compound & case & theory & remark & result \\
\hline
interstitial sulfur impurity just beneath the (10$\bar{1}$0) face of ruthenium & 1.4 S atoms/nm², most stable site 2.15 to 4.3 Å deep & r²SCAN+rVV10 on rescaled rev-vdW-DF2 geometries & the same calculation in rev-vdW-DF2 missed its lab check on pure metals; metastable, as a structure with a displaced host atom lies lower & absorption energy (μ_S = E(H$_{2}$S) − E(H$_{2}$), gas-phase references, exothermic negative) 3.84 eV; ΔE relative to on-surface S 6.73 eV \\
subsurface interstitial H under the ferromagnetic Ni(111) surface & 2.1 H atoms/nm², most stable site 2.15 to 4.3 Å deep & rev-vdW-DF2 & - & ΔE$_{abs}$ for ½ H$_{2}$(g) → H(abs) (exothermic negative) 0.17 eV \\
Al-terminated γ-TiAl(110) slab with C in a subsurface interstitial position & indices of the four-atom cell, 1.5 C atoms/nm², most stable site 2.15 to 5 Å deep & rev-vdW-DF2 & this method missed its lab check on pure metals & absorption energy (C referenced to gas-phase CH$_{4}$ − 2 H$_{2}$, negative = exothermic) 0.46 eV; ΔE relative to on-surface C -0.77 eV \\
B absorbed interstitially beneath the N-terminated (10$\bar{1}$1) surface of ε-phase TaN & 1.2 B atoms/nm², most stable site up to 2.15 Å deep & RPBE on rescaled rev-vdW-DF2 geometries & the same calculation in rev-vdW-DF2 missed its lab check on pure metals; metastable, as a structure with a displaced host atom lies over 1 eV lower & absorption energy of B relative to BH$_{3}$(g) − 3/2 H$_{2}$(g) (negative = exothermic) 1.60 eV; ΔE relative to on-surface B 1.71 eV \\